W2VB4 (Immm) was studied in r²SCAN, where its near-Fermi-level density of states (DOS, window half-width ≈ 0.2 eV) equals 0.371 states/eV per atom. Within PBEsol, tetragonal TiZr$_2$Zn$_3$ (P4/mmm, #123) is found to have a near-Fermi-level density of states (DOS, window half-width ≈ 0.2 eV) of 0.330 states/eV per atom, a polycrystalline shear modulus in the Voigt-Reuss-Hill approximation of 52.44 GPa, a polycrystalline Young's modulus (Hill) of 137.4 GPa, a c$_{11}$ of 153.5 GPa, a c$_{12}$ of 100.6 GPa and a c$_{13}$ of 106.0 GPa. Within LDA, hexagonal close-packed Pt is found to have a near-Fermi-level density of states (DOS, window half-width ≈ 0.2 eV) of 1.852 states/eV per atom and a Fermi-surface average of v$_F$ of 3.841 10⁵ m/s. Within r²SCAN, orthorhombic Ru (Fmm2, #42) is found to have a near-Fermi-level density of states (DOS, window half-width ≈ 0.2 eV) of 0.760 states/eV per atom, a Fermi-surface average of v$_F$ of 6.035 10⁵ m/s and an energy with respect to the hexagonal close-packed structure of 116.8 meV per atom. tetragonal Zr$_3$HfCN$_3$ (I4mm, #107) was studied in vdW-DF, where its near-Fermi-level density of states (DOS, window half-width ≈ 0.2 eV) equals 0.276 states/eV per atom. Within r²SCAN, orthorhombic HfTaCoNi (Amm2, #38) is found to have a near-Fermi-level density of states (DOS, window half-width ≈ 0.2 eV) of 0.431 states/eV per atom and a Fermi-surface average of v$_F$ of 3.513 10⁵ m/s. rhombohedral Sr$_2$PtPd$_3$ (R$\bar{3}$m, #166) (under biaxial strain of -1.6% in the (10$\bar{1}$0) plane) was studied in r²SCAN, where its near-Fermi-level density of states (DOS, window half-width ≈ 0.2 eV) equals 0.442 states/eV per atom, its total energy per atom referenced to zero strain equals 5.464 meV per atom and its mean in-plane normal stress in the tension-positive convention equals -2.759 GPa. hexagonal Ru$_2$Ir (P6$_3$/mmc, #194) was studied in PBEsol, where its near-Fermi-level density of states (DOS, window half-width ≈ 0.2 eV) equals 0.797 states/eV per atom, its free-carrier plasma energy averaged over all directions equals 8.197 eV, its intraband plasma energy for polarisation parallel to the basal plane equals 8.258 eV, its Drude plasma energy ħω_p along the c axis equals 8.074 eV, its ρ$_{0λ}$ averaged over transport directions equals 5.012 10⁻¹⁶ Ω m² and its basal-plane ρλ equals 5.077 10⁻¹⁶ Ω m². Hf2Zr3Ga (P4/mmm) was studied in r²SCAN, where its near-Fermi-level density of states (DOS, window half-width ≈ 0.2 eV) equals 1.166 states/eV per atom, its free-carrier plasma energy averaged over all directions equals 4.295 eV, its intraband plasma energy for polarisation parallel to the basal plane equals 4.656 eV, its Drude plasma energy ħω_p along the c axis equals 3.463 eV, its ρ$_{0λ}$ averaged over transport directions equals 10.34 10⁻¹⁶ Ω m² and its basal-plane ρλ equals 8.523 10⁻¹⁶ Ω m². Within PBEsol, V2TiSiC4 (P3m1) (+2.25% uniaxial strain along [0001], other dimensions held) is found to have a near-Fermi-level density of states (DOS, window half-width ≈ 0.2 eV) of 0.550 states/eV per atom, a total energy per atom referenced to zero strain of 5.669 meV per atom and a σ$_{uniaxial}$ (tensile > 0) of 6.962 GPa. Within r²SCAN+SOC, tetragonal Ti$_2$Ge (I4/mcm, #140) (using the Hf$_2$Ge cell parameters) is found to have a near-Fermi-level density of states (DOS, window half-width ≈ 0.2 eV) of 0.611 states/eV per atom. Within HSE06, orthorhombic ordered YP$_{0.75}$Sb$_{0.25}$ (Cmmm, #65) (using the Y$_4$As$_3$Sb cell parameters) is found to have a near-Fermi-level density of states (DOS, window half-width ≈ 0.2 eV) of 0.055 states/eV per atom. trigonal VMoSe$_3$Te (P3m1, #156) was studied in r²SCAN+D3(BJ), where its near-Fermi-level density of states (DOS, window half-width ≈ 0.2 eV) equals 0.149 states/eV per atom, its spin polarisation in the vicinity of the Fermi level equals 34.24 % and its highest spin moment of any atom equals 1.175 μ_B. Within r²SCAN, tetragonal SrAu$_2$Al$_2$ (I4/mmm, #139) is found to have a near-Fermi-level density of states (DOS, window half-width ≈ 0.2 eV) of 0.469 states/eV per atom, a free-carrier plasma energy averaged over all directions of 5.934 eV, an intraband plasma energy for polarisation parallel to the basal plane of 6.485 eV, a ρ$_{0λ}$ averaged over transport directions of 11.29 10⁻¹⁶ Ω m², a basal-plane ρλ of 9.493 10⁻¹⁶ Ω m² and a ρ$_{0λ}$ along c of 18.15 10⁻¹⁶ Ω m². Within rSCAN, orthorhombic Ti$_3$W$_2$Zn (Cmmm, #65) is found to have a near-Fermi-level density of states (DOS, window half-width ≈ 0.2 eV) of 0.919 states/eV per atom. Within r²SCAN+SOC, Y3AsBi2 (P-3m1) is found to have a near-Fermi-level density of states (DOS, window half-width ≈ 0.2 eV) of 0.166 states/eV per atom. Within PBEsol, tetragonal ZrNi$_6$Al (P4/mmm, #123) ((110) in-plane biaxial strain of +3%, no out-of-plane cell relaxation) is found to have a near-Fermi-level density of states (DOS, window half-width ≈ 0.2 eV) of 0.814 states/eV per atom, a total energy per atom referenced to zero strain of 28.05 meV per atom and a mean in-plane normal stress in the tension-positive convention of 11.77 GPa. Within BLYP, tetragonal Co$_2$HfGa (P4/mmm, #123) (under biaxial strain of +1.5% in the (001) plane) is found to have a near-Fermi-level density of states (DOS, window half-width ≈ 0.2 eV) of 0.893 states/eV per atom and a Fermi-surface average of v$_F$ of 2.439 10⁵ m/s. delta-AuSn (P6$_3$/mmc, #194) was studied in LDA, where its near-Fermi-level density of states (DOS, window half-width ≈ 0.2 eV) equals 0.330 states/eV per atom and its Fermi-surface average of v$_F$ equals 11.38 10⁵ m/s. trigonal Mg$_2$Pd$_3$Sb (P$\bar{3}$m1, #164) (under biaxial strain of -2.4% in the (0001) plane) was studied in PBEsol, where its near-Fermi-level density of states (DOS, window half-width ≈ 0.2 eV) equals 0.346 states/eV per atom, its total energy per atom referenced to zero strain equals 13.71 meV per atom and its mean in-plane normal stress in the tension-positive convention equals -5.666 GPa. L12 NiAu$_3$ was studied in MN15-L (remark: doubtful), where its near-Fermi-level density of states (DOS, window half-width ≈ 0.2 eV) equals 0.619 states/eV per atom and its Fermi-surface average of v$_F$ equals 4.492 10⁵ m/s. trigonal ordered Sn$_{0.25}$Ge$_{0.75}$ (P3m1, #156) (uniaxial strain ∥ [11$\bar{2}$0]: -3%, transverse dimensions constant) was studied in PBEsol, where its near-Fermi-level density of states (DOS, window half-width ≈ 0.2 eV) equals 0.103 states/eV per atom, its total energy per atom referenced to zero strain equals 8.411 meV per atom and its σ$_{uniaxial}$ (tensile > 0) equals -3.451 GPa. cubic HfAuCu$_4$ (F$\bar{4}$3m, #216) (at 2 GPa) was studied in MS-B86bl, where its near-Fermi-level density of states (DOS, window half-width ≈ 0.2 eV) equals 0.511 states/eV per atom. tetragonal LaRuSn$_3$ (I4mm, #107) was studied in LDA, where its near-Fermi-level density of states (DOS, window half-width ≈ 0.2 eV) equals 0.433 states/eV per atom.